DFT results

Y2Sc2Pb2C (space group I4/mmm) by r²SCAN -> net magnetization 0.00 Bohr magnetons per atom
HfNb4MoSn2 (space group P-4m2) by r²SCAN -> net magnetization 0.00 Bohr magnetons per atom
KSbS2 (space group C2/c) by GGA-PBE -> net magnetization 0.00 Bohr magnetons per atom
antiperovskite Mn3SnN (space group Pm-3m) by r²SCAN (remark: the magnetic order is undecided) -> net magnetization 0.00 Bohr magnetons per atom; vs expt.: saturation moment per atom 0.396 μB (perovskite, ferromagnetic, per Mn atom)
Ti2VRe6Al3 (space group Immm) by r²SCAN -> net magnetization 0.00 Bohr magnetons per atom
Rb2LiAlF6 (space group P4/mmm) by r²SCAN -> net magnetization 0.00 Bohr magnetons per atom
Cs2Cd(SeO3)2 (space group R-3m) by r²SCAN -> net magnetization 0.00 Bohr magnetons per atom
RbLiGeF6 (space group F-43m) by r²SCAN -> net magnetization 0.00 Bohr magnetons per atom
TlGaAs2 (space group Pmc2_1) by r2SCAN+rVV10 -> net magnetization 0.00 Bohr magnetons per atom
Sc2ZrN (space group P6_3/mmc) by r²SCAN (remark: the magnetic order is undecided) -> net magnetization 0.14 Bohr magnetons per atom
Mg3SbI3 (space group Pm-3m) by r2SCAN+rVV10 -> net magnetization 0.00 Bohr magnetons per atom
GeI2 (space group Pnma) by r2SCAN+rVV10 -> net magnetization 0.00 Bohr magnetons per atom
TiMoS5 (space group Pmn2_1) by rev-vdW-DF2 -> net magnetization 0.00 Bohr magnetons per atom
Cs2GeSe3 (space group C2/m) by r2SCAN+rVV10 -> net magnetization 0.00 Bohr magnetons per atom
SrGa2Sn4 (space group Pm) by HSE -> net magnetization 0.00 Bohr magnetons per atom
BiAlSeCl4 (space group I-4) by r2SCAN+rVV10 -> net magnetization 0.00 Bohr magnetons per atom
Na2LiAu (space group Cmme) by r²SCAN -> net magnetization 0.00 Bohr magnetons per atom
CaAgVO4 (space group Cmcm) by r2SCAN+rVV10 -> net magnetization 0.00 Bohr magnetons per atom
WOF2 (space group C2/m) by r2SCAN+rVV10 -> net magnetization 0.00 Bohr magnetons per atom
CsPbHgF3 (space group P4mm) by r²SCAN -> net magnetization 0.00 Bohr magnetons per atom
AgAsSe2 (space group R-3m) by r2SCAN+rVV10 -> net magnetization 0.00 Bohr magnetons per atom
Na2Li2Au (space group P4/nmm) by r²SCAN -> net magnetization 0.00 Bohr magnetons per atom
Sr2Mn2OSe2F2 (space group I4/mmm) by r²SCAN -> net magnetization 0.00 Bohr magnetons per atom
KNaNb2O6 (space group Pmc21) by r²SCAN -> net magnetization 0.00 Bohr magnetons per atom